First-principles data

| formula | space group | system | theory | result |
|---|---|---|---|---|
| Cd4Te3Se | P-43m | -1.5% biaxial strain in the (111) plane | Stillinger-Weber (force field) | E(ε) − E(0) 4.077 meV per atom; average in-plane stress (tensile positive) -1.369 GPa |
| CdZnNb2O7 | C2 | - | DFT-PBEsol | d_avg (O site to first-shell neighbours) 2.026 Å |
| CaPbSn2O6 | P4/mmm | - | vdW-DF-C09 | calculated band gap E_g 1.23 eV |
| TaNb3Mo2 | P-3m1 | +2.25% shear strain between [0001] and [1-100] | PET-MAD-S 1.6 (machine-learned potential) | E(ε) − E(0) 1.584 meV per atom; shear stress 1.307 GPa |